DFT results

Task: estimate the PET-OMAD-S+D3(BJ) (machine-learned potential) result for Bi$_4$Te$_3$S$_3$ (space group Pmn2$_1$) (remark: without LO-TO splitting).
Answer: maximum zone-center phonon frequency (no LO-TO splitting) 255 cm^-1

Task: estimate the PBEsol result for HgZn$_5$Se$_6$ (space group P3m1) (remark: without LO-TO splitting).
Answer: maximum zone-center phonon frequency (no LO-TO splitting) 239 cm^-1

Task: estimate the LDA result for HfSn$_2$O$_6$ (space group P$\bar{3}$1m) (+2.4% strain applied along the [0001] axis) (remark: without LO-TO splitting).
Answer: maximum zone-center phonon frequency (no LO-TO splitting) 716 cm^-1

Task: estimate the r2SCAN result for In$_6$P$_3$BiSb$_2$ (space group P3m1) (remark: without LO-TO splitting).
Answer: maximum zone-center phonon frequency (no LO-TO splitting) 310 cm^-1